Calculated properties

Y2C3 in I-43d, Y 3d5/2 core level
functional: HSE06
binding energy from the Fermi level: 154.75 eV

Ca3Cu8Sn4 in P63mc, Sn 3d core level, reference: white tin, in space group 141
functional: r2SCAN
binding energy from the Fermi level: 484.59 eV
binding energy shift: -0.31 eV
initial state part of the shift: -0.41 eV
screening part of the shift: 0.10 eV

2H graphite (C), C(1s) photoemission peak
functional: HSE06
remark: The crystal has few states at the Fermi level, so the lifted electron may raise that level in the supercell, and the energy with it. In r2SCAN such crystals' lines lay up to 0.8 eV above those with the electron taken out
binding energy from the Fermi level: 284.04 eV

Nb₃B₂ in P4/mbm, tetragonal, B(1s) photoemission peak, reference: ZrB2, in space group 191
functional: r2SCAN
binding energy from the Fermi level: 187.05 eV
binding energy shift: -0.85 eV
initial state part of the shift: -0.54 eV
screening part of the shift: -0.30 eV

Ti3AlC4 in Pm-3m, Al 2p3/2 core level
functional: HSE06
binding energy from the Fermi level: 71.93 eV

Y₅Ge₄ in Cmce, orthorhombic, Ge(3d) photoemission peak, reference: germanium, in space group 227
functional: r2SCAN
binding energy from the Fermi level: 27.87 eV
binding energy shift: -1.49 eV
initial state part of the shift: -1.24 eV
screening part of the shift: -0.24 eV

Pd₈Co in I4/mmm, tetragonal, Co(2p) photoemission peak, reference: CoTe2, in space group 164
functional: r2SCAN
binding energy from the Fermi level: 778.69 eV
binding energy shift: 0.63 eV
initial state part of the shift: 1.00 eV
screening part of the shift: -0.38 eV

Ti₂Ge₃Si in C222₁, orthorhombic, Si(2p3/2) photoemission peak
functional: HSE06
binding energy from the Fermi level: 99.10 eV